Computed values

| compound | symmetry | case | functional | result |
|---|---|---|---|---|
| Ga2SbSe4 | P4/nnc | F on Se's site, in the growth that favours it most | r²SCAN+rVV10 with HSE06 band edges | formation energy with Fermi level at valence band top (charge +1) 0.04 eV; formation energy with Fermi level at valence band top (charge -1) 3.15 eV |
| (10-2) Co2B2O5 surface | P-1, No. 2 | top layer O, then O and Co2B2O | r²SCAN+U | surface energy 0.51 J/m2 |